With r²SCAN shifted to the HSE06 gap, we obtain for LiAc3B2O8 in P-3m1 an onset of direct absorption at 1 per μm of 6.12 eV, a calculated onset above band gap of 0.26 eV, an onset of direct absorption at 10 per μm of 6.84 eV, a direct absorption at 589 nm of 0.00 per μm and an efficiency of an ideal solar cell 0.5 μm thick by direct absorption of 0.0 %.
Calculations on RbFeCl3·2H2O in Pcca with r²SCAN+U shifted to the HSE06 gap yield an onset of direct absorption at 1 per μm of 5.12 eV, a calculated onset above band gap of 1.06 eV, an onset of direct absorption at 10 per μm of 5.22 eV, a direct absorption at 589 nm of 0.00 per μm and an efficiency of an ideal solar cell 0.5 μm thick by direct absorption of 0.0 %.
With r²SCAN+U shifted to the HSE06 gap, we obtain for Bi2Fe2Al2O9 in Pbam an onset of direct absorption at 1 per μm of 3.81 eV, a calculated onset above band gap of 0.09 eV, an onset of direct absorption at 10 per μm of 4.24 eV, a direct absorption at 589 nm of 0.00 per μm and an efficiency of an ideal solar cell 0.5 μm thick by direct absorption of 0.2 %.
Calculations on O6TaTiY in P-31c with r²SCAN shifted to the HSE06 gap yield an onset of direct absorption at 1 per μm of 5.22 eV, a calculated onset above band gap of 0.13 eV, an onset of direct absorption at 10 per μm of 5.33 eV, a direct absorption at 589 nm of 0.00 per μm and an efficiency of an ideal solar cell 0.5 μm thick by direct absorption of 0.0 %.
Calculations on Cl4Cs2S in I4/mmm with r²SCAN+rVV10 shifted to the HSE06 gap yield an onset of direct absorption at 1 per μm of 4.55 eV, a calculated onset above band gap of 1.00 eV, an onset of direct absorption at 10 per μm of 4.58 eV, a direct absorption at 589 nm of 0.00 per μm and an efficiency of an ideal solar cell 0.5 μm thick by direct absorption of 0.2 %.
With r²SCAN+rVV10 shifted to the HSE06 gap, we obtain for Br8KPb2Pu in P2/m an onset of direct absorption at 1 per μm of 4.62 eV, a calculated onset above band gap of 1.35 eV, an onset of direct absorption at 10 per μm of 5.69 eV, a direct absorption at 589 nm of 0.00 per μm and an efficiency of an ideal solar cell 0.5 μm thick by direct absorption of 0.1 %.
With r²SCAN+rVV10 shifted to the HSE06 gap, we obtain for C2H12F5N6Sb in C2/m an onset of direct absorption at 1 per μm of 6.43 eV, a calculated onset above band gap of 0.15 eV, an onset of direct absorption at 10 per μm of 6.65 eV, a direct absorption at 589 nm of 0.00 per μm and an efficiency of an ideal solar cell 0.5 μm thick by direct absorption of 0.0 %.
Calculations on BrClCsCu in Cmcm with r²SCAN+rVV10 shifted to the HSE06 gap yield an onset of direct absorption at 1 per μm of 3.45 eV, a calculated onset above band gap of 0.09 eV, an onset of direct absorption at 10 per μm of 4.72 eV, a direct absorption at 589 nm of 0.00 per μm and an efficiency of an ideal solar cell 0.5 μm thick by direct absorption of 1.5 %.
With r²SCAN shifted to the HSE06 gap, we obtain for Sr2AcPaO6 in P21/c an onset of direct absorption at 1 per μm of 6.10 eV, a calculated onset above band gap of 0.76 eV, an onset of direct absorption at 10 per μm of 6.35 eV, a direct absorption at 589 nm of 0.00 per μm and an efficiency of an ideal solar cell 0.5 μm thick by direct absorption of 0.0 %.
With r²SCAN+rVV10 shifted to the HSE06 gap, we obtain for LiO4PbV in P2_1/m an onset of direct absorption at 1 per μm of 4.47 eV, a calculated onset above band gap of 0.12 eV, an onset of direct absorption at 10 per μm of 4.51 eV, a direct absorption at 589 nm of 0.00 per μm and an efficiency of an ideal solar cell 0.5 μm thick by direct absorption of 0.0 %.
With r²SCAN shifted to the HSE06 gap, we obtain for Ba2O6PaRb3 in C2/m an onset of direct absorption at 1 per μm of 4.80 eV, a calculated onset above band gap of 0.26 eV, an onset of direct absorption at 10 per μm of 5.52 eV, a direct absorption at 589 nm of 0.00 per μm and an efficiency of an ideal solar cell 0.5 μm thick by direct absorption of 0.0 %.
With r²SCAN shifted to the HSE06 gap, we obtain for Ca2Si5N8 in P21 an onset of direct absorption at 1 per μm of 4.89 eV, a calculated onset above band gap of 0.34 eV, an onset of direct absorption at 10 per μm of 5.49 eV, a direct absorption at 589 nm of 0.00 per μm and an efficiency of an ideal solar cell 0.5 μm thick by direct absorption of 0.0 %.